We ran r2SCAN meta-GGA on an O atom (bonded to 3 Ga; 3.77 Å from the defect) at an O vacancy (charge +2; the missing O was bonded to 2 In and 1 Zn; nearest metals In at 2.0 Å, In at 2.1 Å, Zn at 2.8 Å, Zn at 3.5 Å and Ga at 3.6 Å) in InGaZnO4 in the amorphous state (remark: not checked against measurements; a learned potential made the glass; includes a lasting rearrangement of the glass; without the cell's charged background, about 0.2 eV higher per unit of positive charge; with the core hole its sign may differ) and found that its O 1s binding energy shift without final-state effects, relative to the O average in the defect-free film is 0.82 eV and its ΔEB(O 1s, initial state) with respect to the same site in the defect-free cell is 0.09 eV.